Calculated properties

Crystal	Case	Theory	Remark	Total electron-impact ionization cross section at 12 eV [Å²]	Total electron-impact ionization cross section at 15 eV [Å²]	Total electron-impact ionization cross section at 20 eV [Å²]	Total electron-impact ionization cross section at 30 eV [Å²]	Total electron-impact ionization cross section at 50 eV [Å²]	Total electron-impact ionization cross section at 70 eV [Å²]
gaseous SnF2(NH2)2	name: diamidodifluorotin	binary-encounter-Bethe (BEB) theory on G0W0 levels//ωB97X-D3(BJ)	not checked against measurements	0.153	0.796	2.87	6.26	9.51	10.6
gaseous TiF4(NMe3)	name: tetrafluoro(trimethylamine)titanium	binary-encounter-Bethe (BEB) theory on G0W0 levels//ωB97X-D3(BJ)	not checked against measurements	0.0790	0.598	3.96	9.84	15.7	17.8
gaseous AsH2(OMe)	name: methoxyarsine	binary-encounter-Bethe (BEB) theory on G0W0 levels//ωB97X-D3(BJ)	not checked against measurements	0.385	1.45	3.57	6.62	9.00	9.44
gaseous AlMeBr2	name: dibromo(methyl)aluminium	binary-encounter-Bethe (BEB) theory on G0W0 levels//ωB97X-D3(BJ)	not checked against measurements	0.495	2.76	6.63	11.3	14.3	14.4
gaseous AlOBr	name: bromooxoaluminium	binary-encounter-Bethe (BEB) theory on G0W0 levels//ωB97X-D3(BJ)	not checked against measurements	0.380	1.61	3.81	6.46	8.44	8.73
gaseous GaH3(thf)	name: trihydrido(tetrahydrofuran)gallium	binary-encounter-Bethe (BEB) theory on G0W0 levels//ωB97X-D3(BJ)	not checked against measurements	0.613	2.21	5.72	11.0	15.5	16.5
gaseous PH2(OMe)	name: methoxyphosphine	binary-encounter-Bethe (BEB) theory on G0W0 levels//ωB97X-D3(BJ)	not checked against measurements	0.367	1.29	3.21	6.13	8.48	8.96
gaseous ZrCl3(OtBu)	name: (tert-butoxo)trichlorozirconium	binary-encounter-Bethe (BEB) theory on G0W0 levels//ωB97X-D3(BJ)	not checked against measurements	0.187	3.19	9.58	18.4	25.5	27.0
gaseous GeCl3(NCO)	name: trichloro(isocyanato)germane	binary-encounter-Bethe (BEB) theory on G0W0 levels//ωB97X-D3(BJ)	not checked against measurements	0.00881	1.50	5.27	10.8	15.6	16.6
gaseous NHtBu	name: tert-butylaminyl radical	binary-encounter-Bethe (BEB) theory on G0W0 levels//ωB97X-D3(BJ)	not checked against measurements	0.227	1.36	4.44	9.06	12.9	13.8